compound, space group, functional, computed band gap Eg [eV]
Ca2Ni3Ge2, "Pmma, No. 51", r2SCAN, 0.0
Pt2SeBr2, "C2/c, No. 15", DD-r2SCANH with spin-orbit coupling, 1.7
KMnCrTe2, "I-4m2, No. 119", HSE06, 1.4
Y3O4Cl, Cmcm, HSE06, 5.7